Computed values

The (10-17) surface of Hf5 N4 Tl1 (R-3m, rhombohedral) was studied in r²SCAN, where its surface energy σ equals 1.5 J m⁻².

Within r²SCAN, the (001) surface of Ba1 Mg1 O5 Y2 (Immm, orthorhombic) is found to have a surface energy σ of 1.3 J m⁻².

The (111) surface of Ac1 Li1 Te2 (Fm-3m, cubic) was studied in r²SCAN+rVV10, where its surface energy σ equals 0.3 J m⁻².

Within r²SCAN, the (10-10) surface of Al3 C3 Sc1 (P6_3/mmc, hexagonal) is found to have a surface energy σ of 2.5 J m⁻².

Within r²SCAN+rVV10, the (001) surface of As1 K1 Ru1 (P4/nmm, tetragonal) is found to have a surface energy σ of 0.1 J m⁻².

Within GGA-PBE, the (100) surface of YOs2 (Fd-3m) is found to have a surface energy σ of 2.2 J m⁻².

Within r²SCAN+rVV10, the (11-20) surface of RbCoO2 (R-3m) (no spin) is found to have a surface energy σ of 0.9 J m⁻².

Within r²SCAN, the (001) surface of Cu1 Sr1 (Pnma, orthorhombic) is found to have a surface energy σ of 0.6 J m⁻².

Within r²SCAN+rVV10, the (001) surface of Po2 Ra3 S3 Sc1 (Fmm2, orthorhombic) is found to have a surface energy σ of 0.3 J m⁻².

Within GGA-PBE, the (0001) surface of Ca2 Pb3 Y3 (P6_3/mcm, hexagonal) is found to have a surface energy σ of 0.7 J m⁻².

Within GGA-PBE, the (11-21) surface of Ge1 La1 Li1 (P-62m, hexagonal) is found to have a surface energy σ of 0.9 J m⁻².

The (012) surface of Ag3 Cs1 Mg1 Te3 (Pmm2, orthorhombic) was studied in r²SCAN+rVV10, where its surface energy σ equals 0.3 J m⁻².